C3H5N5O6 [P-1] | r2SCAN+rVV10 | H–O nearest-neighbor distance: 1.00 Å | H–N nearest-neighbor distance: 1.03 Å | C–H nearest-neighbor distance: 1.08 Å | O–N nearest-neighbor distance: 1.24 Å | C–N nearest-neighbor distance: 1.30 Å | C–O nearest-neighbor distance: 1.33 Å